Simulation summary

Compound	Symmetry	Case	Theory	Remark	Result	observed
spinel GeNi<sub>2</sub>O<sub>4</sub>	-	-1% biaxial strain in the (001) plane	r2SCAN	-	largest local magnetic moment (spin contribution) 1.674 μ_B; strain energy per atom 2.061 meV/atom; average in-plane stress (σ<sub>xx</sub> + σ<sub>yy</sub>)/2 (tensile > 0) -3.373 GPa	unstrained GeNi2O4 (cubic, Fd-3m): ordered moment = 2.2 μB (for Ni, 4.2 K)
CuFr<sub>2</sub>I<sub>6</sub>Mo	#225	-	HSE06	not the ground state	largest local magnetic moment (spin contribution) 2.619 μ_B	-
C<sub>2</sub>Eu	#139	+3% biaxial strain in the (001) plane, other dimensions held	r2SCAN	-	largest local magnetic moment (spin contribution) 6.670 μ_B; strain energy per atom 12.33 meV/atom; average in-plane stress (σ<sub>xx</sub> + σ<sub>yy</sub>)/2 (tensile > 0) 3.657 GPa	-
AgBr<sub>4</sub>CoCu	#82	-1.5% uniaxial strain along [110]	r2SCAN	-	largest local magnetic moment (spin contribution) 2.500 μ_B; strain energy per atom 0.264 meV/atom; uniaxial stress (+ tensile, − compressive) -0.204 GPa	-
Ba<sub>3</sub>S<sub>6</sub>Ti<sub>2</sub>	#139	+1% biaxial strain in the (001) plane, other dimensions held	HSE06	-	largest local magnetic moment (spin contribution) 0.836 μ_B	-
F<sub>3</sub>GaV	#221	-	r2SCAN	doubtful: the result may have an error that comes from the set-up or the analysis	largest local magnetic moment (spin contribution) 2.377 μ_B	-
Ba2SrMn2O8	R-3m	-1.5% biaxial strain in the (0001) plane	r2SCAN+rVV10	-	largest local magnetic moment (spin contribution) 1.534 μ_B; strain energy per atom 3.016 meV/atom; average in-plane stress (σ<sub>xx</sub> + σ<sub>yy</sub>)/2 (tensile > 0) -2.233 GPa	-
BaVF6	R-3m	-	HSE06	-	largest local magnetic moment (spin contribution) 0.954 μ_B	-